RuNiSi2 (space group P4/mmm), at 1.5 GPa
functional: PBEsol
volume change: -0.579 %

Ag9InGaBi (space group P3m1)
functional: PET-OMAD-S (machine-learned potential)
modulus of rigidity (Hill average): 16.15 GPa
Young's modulus (Voigt–Reuss–Hill average): 45.76 GPa
single-crystal elastic constant C11: 119.9 GPa
single-crystal elastic constant C12: 79.91 GPa
single-crystal elastic constant C13: 74.67 GPa
single-crystal elastic constant C33: 130.2 GPa

Ge$_{2}$Si$_{5}$C$_{5}$ (space group Cm, no. 8), pressurized to 16 GPa
functional: r²SCAN
remark: doubtful: the cells may differ in a second way, such as a distortion that only some of them made, so their differences needn't come from the stated change
average DOS within approximately ±0.4 eV of the Fermi level: 0.235 states/eV per atom

beta-LuBO$_{3}$, ε$_{biax}$ = +1% in the (0001) plane
functional: CHGNet 0.3.0 (machine-learned potential)
energy difference ΔE with respect to the unstrained lattice: 1.688 meV atom⁻¹
mean in-plane stress σ$_{∥}$ (positive = tensile): 2.421 GPa

Ta$_{2}$NbMoCo$_{8}$ (space group P3m1, no. 156), uniaxial strain ε = +1.6% along [0001]
functional: PET-OMat-S (machine-learned potential)
atomic volume: 12.6 Å3/atom

VTaC$_{2}$ (space group R-3m, no. 166), ε$_{biax}$ = +3% in the (10-10) plane
functional: PBEsol
average DOS within approximately ±0.2 eV of the Fermi level: 0.449 states/eV per atom
average v$_{F}$: 4.503 10⁵ m/s

Gd2Au2GaP (space group P-6m2), at 6 GPa
functional: PET-OMat-S (machine-learned potential)
atomic volume: 20.1 Å3/atom

W$_{3}$GeSi$_{5}$ (space group Fmm2, no. 42), ε$_{biax}$ = +4.5% in the (001) plane
functional: PBEsol
computed VBM–CBM gap: 0.00 eV

Hf4CP4 (space group I4/mmm), -2.4% biaxial strain in the (001) plane
functional: PBEsol
atomic volume: 22.9 Å3/atom

MgZn$_{2}$O$_{3}$ (space group P3m1, no. 156), ε$_{biax}$ = +1.5% in the (0001) plane
functional: vdW-DF-cx
atomic volume: 12.3 Å3/atom

Sc$_{3}$In$_{2}$N$_{5}$ (space group R-3m, no. 166), ε$_{biax}$ = +1.2% in the (0001) plane
functional: PET-OMAD-S (machine-learned potential)
energy difference ΔE with respect to the unstrained lattice: 4.375 meV atom⁻¹
mean in-plane stress σ$_{∥}$ (positive = tensile): 4.885 GPa

Y3ScIn2N6 (space group Pmmm), +1% biaxial strain in the (001) plane
functional: r²SCAN
energy difference ΔE with respect to the unstrained lattice: 2.784 meV atom⁻¹
mean in-plane stress σ$_{∥}$ (positive = tensile): 3.615 GPa